* Ruddlesden-Popper-type Sr₅Ti₄O₁₃, (001) film at +0.5% biaxial strain, space group Ccc2, the ideal Ruddlesden-Popper cell's axes a ≤ b: PBEsol on r²SCAN+rVV10 geometries (remark: not checked against measurements; its symmetry isn't settled) a-axis Born effective charge averaged over the O atoms -3.13 e, bb component of the Born effective charge tensor averaged over O sites -3.13 e, mean O Born charge Z* parallel to the c axis -3.01 e
* normal Si-Si linkage near the interface of Si-lattice-matched strained Si₀.₅Ge₀.₅(001) with SiO₂, 1.4 Å into the Si0.5Ge0.5 from interface 1, at a site bonded to 1 Ge + 1 O + 2 Si: HISS (remark: one site in one model; shallow levels aren't counted) stable charge state across the Si₀.₅Ge₀.₅ band gap 0.00 e
* surface decomposition of AlH(CH₃)F* to AlH(CH₃)* + F* on the Al termination of RuAl(100): optB88-vdW//rev-vdW-DF2 (remark: the same calculation in rev-vdW-DF2 missed its lab check) transition-state energy relative to the adsorbed reactant 1.02 eV, transition-state energy referenced to the vapor-phase reactant -1.35 eV
* Cu_ad on free-standing ML phosphorene: hybrid DFT (HSE06) (remark: such values missed their lab check) (+/0) charge transition level above the VBM 0.99 eV, (+/0) charge transition level below the CBM 0.61 eV, (+1/0) transition level referenced to vacuum -4.47 eV, (0/-) charge transition level above the VBM 1.40 eV, (0/-) charge transition level below the CBM 0.20 eV, (0/-1) transition level referenced to vacuum -4.06 eV
* W in Im-3m, free-standing 1.12 nm thick (110) film, 5 atomic layers, 300 K, current along [001]: DFT (r2SCAN) (remark: not checked against measurements) G_ball/W 17.7 G₀/nm, area-specific ballistic conductance G_bal/A 1.22 ×10¹⁵ S/m², conductance per unit cross section relative to bulk in the ballistic limit 1.39, conductivity normalised by its bulk value at the same constant τ 1.11
* addition reaction MoO₂F₂ + HI → MoO(OH)F₂I in the gas phase: ωB97X-D3(BJ) Δ‡S at 298 K and 1 bar (singlet PES, referenced to separated reactants) -143.2 J/(mol K), ZPVE term in the enthalpy barrier for the singlet channel with respect to infinitely separated reactants 0.4 kJ mol⁻¹
* amorphous In-Ga-Zn-O (In:Ga:Zn = 4:2:3), O atom (bonded to 1 In and 2 Ga; 2.60 Å from the defect) at an O vacancy holding one H (charge -1; as H on metal; the missing O was bonded to 1 In, 1 Ga and 2 Zn; nearest metals Zn at 1.6 Å, In at 2.0 Å, In at 2.2 Å, Zn at 2.3 Å and Ga at 3.0 Å): DFT (r2SCAN) (remark: such values missed their lab check; a learned potential made the glass; it may ionize in a larger cell; metals trap two of the electrons, and in HSE06 such forms are almost never as stable as charge +1) ¹⁷O QCC (C_Q) 5.12 MHz, asymmetry parameter of the nuclear quadrupole interaction 0.39
* Ru(CH3C(O)CC(CH3)O)(acac) adsorbed on Ru/Si-terminated CsCl-type RuSi(110), acac: acetylacetonate: rev-vdW-DF2 q_Bader(ads) -1.88 e, adsorption-induced work function change at a coverage of one adsorbate per 1.7 nm² -0.88 eV, maximum harmonic vibrational wavenumber of the adsorbate 3060 cm⁻¹
* bulk In2O3 in Ia-3, etch reaction 1/2 In2O3(s) + 3 HCl(g) + DME(g) → InCl3(DME)(g) + 1.5 H2O(g) (DME = 1,2-dimethoxyethane): r²SCAN+rVV10 (remark: the last uptake includes an O atom's return to its site) energy of the overall reaction per atom removed -1.39 eV
* otherwise uncovered (101̄0) surface of In₀.₂₅Ga₀.₇₅N, reaction CH3* + H* → CH4(g) (recombinative desorption) at two bonded surface atoms (Ga-CH3 and N-H), surface cell area 1.39 nm²: r²SCAN+rVV10 (remark: one random arrangement of the alloy) Bader atomic charge Q(Ga) of the reacting atom in the transition-state structure 1.63 e, Bader atomic charge Q(N) of the reacting atom in the transition-state structure -1.57 e, Bader atomic charge Q(H) of the reacting atom in the transition-state structure 0.34 e, Bader atomic charge Q(C) of the reacting atom in the transition-state structure -0.45 e
* aqueous conversion of [MoO2(H3SiO4)(OH)(H2O)2] (distorted octahedral, singlet, ligand bound by 1 O, protonated at O ×3) to [MoO2(H3SiO4)(OH)(H2O)] (trigonal bipyramidal, singlet, ligand bound by 1 O, protonated at O ×3), balanced by liquid water; ligand, in any protonation state: silicate: LC-ωPBE-D3(BJ)/SMD//B3LYP-D4 with no outer waters (remark: not checked against measurements) standard Gibbs free energy change at 25 °C -7.5 kJ mol⁻¹
* clean Mo(110), ordered monolayer of the alkyne C6H10 (R-C≡CH → RCC* + ½ H2, R = butyl), molecules packed at 4.09 per nm², 2 to a cell: optB88-vdW on rev-vdW-DF2 geometries (remark: this kind of calculation missed its lab check; such changes were mostly too negative; noisy by about 0.05 eV) coating-induced work function change -0.84 eV
* vapor-phase oxidative addition (OA) step IrCl₃ + SiH₄ → IrH(SiH₃)Cl₃: ωB97X-D3(BJ) (remark: a ground state's spin is unsure; a species has a lower, rearranged form) Hirshfeld charge on Ir in the product 0.28 e
* α-Al₂O₃, vacancy–Si defect pair (VO–SiAl), charge -2, spin 1/2, about C1 symmetry, nucleus: O with 4 Al at 1.84 to 2.16 Å, 3.29 Å from the atom with the most spin: hybrid DFT (HSE06) local p-channel spin population (PAW-sphere projection) 0.012 electrons
* Zr-O bond breaking by H₃PO₄(aq) in ZrO₂ modeled as a Zr(OH)₃-OZr(OH)₃ cluster, 3 addl. explicit H2O, 1 M etchant, alt. path (not lowest found), ligand association at the metal first: LC-ωPBE-D3(BJ)/SMD//B3LYP-D4 (remark: this method missed its lab check; rough, as a constrained structure stands in for a saddle; the metal has fewer neighbors than in many solids, so may react far more easily than its film; the metal may hold too few waters; ωB97M-V's barriers on metals are below measured ones; forms with a further bridge, which can be much lower, were left out) Gibbs free energy barrier at 25 °C (largest rise from the reactants or any preceding minimum) 68.6 kJ mol⁻¹
* polar orthorhombic (Pca21) HfO₂ with Ca on 3.12% of the cation sites and compensating vacancies on 1.56% of the O sites, biaxially strained (+1%) (111) film, single Hf₃₁CaO₆₃ SQS, coherent polarization reversal through the tetragonal structure: DFT (LDA) (remark: the same calculation in r2SCAN+rVV10 missed its lab check; the tetragonal structure is no minimum here, so the path may pass by others; real films switch at far lower fields) theoretical intrinsic coercivity from the steepest slope of the polarization-reversal path, forward 13.7 MV/cm, backward intrinsic coercive field (maximum-slope estimate from the switching path) 11.6 MV/cm